1. gaseous SnF3Br⁻, doublet, anion of: bromotrifluorotin: ωB97X-D3(BJ) q_Hirshfeld(Sn) 0.45 e, minimum Hirshfeld charge on a single F atom -0.37 e, highest Hirshfeld charge on any F atom -0.35 e, q_Hirshfeld(Br) -0.37 e, Sn Hirshfeld spin population 0.49, lowest spin population on an individual fluorine atom from Hirshfeld analysis 0.04
2. gaseous SnCl4(NHMe2)⁻, doublet, anion of: tetrachloro(dimethylamine)tin: ωB97X-D3(BJ) q_Hirshfeld(Sn) 0.35 e, minimum Hirshfeld charge on a single Cl atom -0.39 e, highest Hirshfeld charge on any Cl atom -0.30 e, Hirshfeld charge on the dimethylamine ligand 0.05 e, Sn Hirshfeld spin population 0.40, lowest spin population on an individual chlorine atom from Hirshfeld analysis 0.04
3. gaseous SnMe2(vinyl)⁻, singlet, anion of: dimethyl(vinyl)tin: ωB97X-D3(BJ) q_Hirshfeld(Sn) -0.03 e, sum of Hirshfeld atomic charges within each CH3 ligand -0.30 e, net Hirshfeld charge of the vinyl fragment -0.36 e
4. gaseous SnMe3(OSiH3)⁻, doublet, anion of: trimethyl(siloxo)tin: ωB97X-D3(BJ) (remark: the ion is at best metastable) q_Hirshfeld(Sn) 0.34 e, minimum Hirshfeld partial charge on any one CH3 ligand -0.28 e, most positive methyl ligand charge (Hirshfeld) -0.23 e, Hirshfeld charge on the siloxo ligand -0.59 e, Sn Hirshfeld spin population 0.52, lowest Hirshfeld spin population among the CH3 ligands 0.03
5. gaseous SnCl2I⁻, singlet, anion of: dichloroiodotin: ωB97X-D3(BJ) q_Hirshfeld(Sn) 0.14 e, Hirshfeld charge on each Cl atom -0.38 e, q_Hirshfeld(I) -0.38 e
6. gaseous SnCl2(NH2)2⁺, doublet, cation of: diamidodichlorotin: ωB97X-D3(BJ) q_Hirshfeld(Sn) 0.74 e, Hirshfeld charge on each Cl atom -0.07 e, least positive Hirshfeld partial charge on an amido (NH2) ligand -0.01 e, maximum amido ligand charge (Hirshfeld) 0.40 e, Sn Hirshfeld spin population 0.03, Hirshfeld spin density on each chlorine atom 0.01
7. gaseous SnMe(CF3)⁻, doublet, anion of: methyl(trifluoromethyl)tin: ωB97X-D3(BJ) q_Hirshfeld(Sn) -0.25 e, Hirshfeld partial charge on the methyl (Me) ligand -0.30 e, Hirshfeld charge of the trifluoromethyl group -0.45 e, Sn Hirshfeld spin population 0.87, Hirshfeld spin population on the methyl ligand 0.06, Hirshfeld spin density on the CF3 group 0.07
8. gaseous SnMe3(CH2tBu), name: trimethyl(neopentyl)tin: ωB97X-D3(BJ) q_Hirshfeld(Sn) 0.49 e, sum of Hirshfeld atomic charges within each CH3 ligand -0.14 e, Hirshfeld charge on the neopentyl ligand -0.09 e
9. gaseous SnCl3(acac), name: (acetylacetonato)trichlorotin: ωB97X-D3(BJ) q_Hirshfeld(Sn) 0.60 e, minimum Hirshfeld charge on a single Cl atom -0.22 e, highest Hirshfeld charge on any Cl atom -0.18 e, sum of Hirshfeld atomic charges over the acetylacetonate ligand 0.00 e
10. gaseous Sn(tBu)(NMe2)3⁺, doublet, cation of: (tert-butyl)tris(dimethylamido)tin: ωB97X-D3(BJ) q_Hirshfeld(Sn) 0.65 e, sum of Hirshfeld atomic charges over the CMe₃ group 0.10 e, q_min (Hirshfeld, one NMe2 ligand) -0.07 e, highest net Hirshfeld charge of any dimethylamide ligand 0.40 e, Sn Hirshfeld spin population 0.02, Hirshfeld spin population on the tert-butyl ligand 0.01
11. gaseous SnF(dmamp), name: (1-dimethylamino-2-methyl-2-propoxo)fluorotin: ωB97X-D3(BJ) q_Hirshfeld(Sn) 0.39 e, q_Hirshfeld(F) -0.35 e, Hirshfeld charge on the 1-dimethylamino-2-methyl-2-propoxo ligand -0.04 e
12. gaseous SnMe3⁻, singlet, anion of: trimethyltin: ωB97X-D3(BJ) q_Hirshfeld(Sn) -0.07 e, sum of Hirshfeld atomic charges within each CH3 ligand -0.31 e